Simulation summary

Q: What does r²SCAN give for Ni<sub>3</sub>Pd<sub>5</sub> (Cmmm, No. 65)?
A: The shortest Ni–Pd distance is 2.57 Å and the NN Pd–Pd separation is 2.67 Å.

Task: estimate the r²SCAN result for Na<sub>4</sub>CrIr<sub>3</sub>S<sub>8</sub> (R-3m, No. 166).
Answer: mean atoms-in-molecules (AIM) charge on Na 0.86 e, mean atoms-in-molecules (AIM) charge on Cr 1.40 e, mean atoms-in-molecules (AIM) charge on Ir 0.59 e and mean atoms-in-molecules (AIM) charge on S -0.83 e

Q: What does r²SCAN give for Ti<sub>5</sub>Pd<sub>4</sub>Cu (Pmmm, No. 47)?
A: The ω<sub>p</sub> is 3.86 eV, the r.m.s. Fermi speed is 3.40 ×10⁵ m/s, the product of resistivity and mean free path is 11.8 ×10⁻¹⁶ Ω m², the smallest principal plasma frequency is 2.67 eV, the max. plasma freq. is 4.74 eV and the ρ<sub>0λ</sub> along the best axis is 8.36 ×10⁻¹⁶ Ω m².

Task: estimate the r2SCAN+rVV10 result for ordered InSb<sub>0.5</sub>P<sub>0.5</sub> (Cm, No. 8).
Answer: Pugh's ratio B/G 2.07, longitudinal speed of sound 4.16 km s⁻¹, shear sound velocity 2.26 km s⁻¹, average speed of sound 2.52 km s⁻¹, Debye temperature (Θ<sub>D</sub>) 242 K and minimum lattice thermal conductivity κ<sub>min</sub> 0.50 W/(m K)